Calculated properties

Mg2STe4Zn3 (No. 160) (biaxially strained by +1.5% in the (11-20) plane) was studied in r2SCAN+D3(BJ)-ATM, where its calculated smallest direct gap equals 1.590 eV.
Measurements on unstrained Bi2O3 (β, tetragonal, P-421c) find a band gap of 2.58 eV. Within r2SCAN meta-GGA, monoclinic bismuth oxide (+1.6% biaxial strain in (001), no Poisson relaxation) is found to have a calculated smallest direct gap of 3.050 eV.
GeHg3O4 (No. 1) was studied in HSE06+D3(BJ), where its calculated smallest direct gap equals 3.523 eV, its shear modulus (Hill average) equals 16.69 GPa, its Young's modulus (Hill average) equals 43.97 GPa, its Poisson's ratio (Hill average) equals 0.318, its longitudinal speed of sound in a polycrystal equals 2.683 km/s and its transverse speed of sound in a polycrystal equals 1.387 km/s.
CaMgS2 (No. 63) was studied in HSE06 hybrid DFT, where its calculated smallest direct gap equals 4.066 eV.
AlAsIn3P3 (No. 38) was studied in DSH, where its calculated smallest direct gap equals 1.794 eV.
Within HSE06 hybrid DFT, Ca6S5Te (No. 12) is found to have a calculated smallest direct gap of 3.470 eV.
Na2HgSiSSe3 (Cm) was studied in revM11, where its calculated smallest direct gap equals 6.671 eV.
Cu2InO4Sc (No. 12) was studied in HSE06 hybrid DFT, where its calculated smallest direct gap equals 2.741 eV.
Within HSE06 hybrid DFT, InGa2AlAs4 (Pmm2) (+0.8% biaxial strain in the (001) plane) is found to have a calculated smallest direct gap of 1.220 eV, an energy relative to the unstrained cell of 1.053 meV/atom and a mean in-plane stress, positive in tension of 0.861 GPa.
Ga3Al3Sb5As (P3m1) was studied in rSCAN, where its calculated smallest direct gap equals 0.356 eV.
Within r2SCAN meta-GGA, Ag2CdSSiTe3 (No. 8) is found to have a calculated smallest direct gap of 0.766 eV.
AlNbO4 (I-4m2) (+2% biaxial strain in the (001) plane, other dimensions held) was studied in HSE06 hybrid DFT, where its calculated smallest direct gap equals 3.266 eV.
Ca2KRbSb2 (No. 99) was studied in HSE06 hybrid DFT, where its calculated smallest direct gap equals 2.268 eV.
CaTl2Te4 (Cccm) was studied in HSE06 hybrid DFT, where its calculated smallest direct gap equals 0.638 eV.
KO4Rb2Tc (No. 82) (pressurized to 5 GPa) was studied in HSE06 hybrid DFT, where its calculated smallest direct gap equals 2.768 eV.
Experimentally, unstrained MgSe (zincblende, F-43m) has a band gap of 4.0 eV. Within vdW-DF-C09, NiAs-type magnesium selenide (biaxially strained by +3% in the (0001) plane) is found to have a calculated smallest direct gap of 1.922 eV.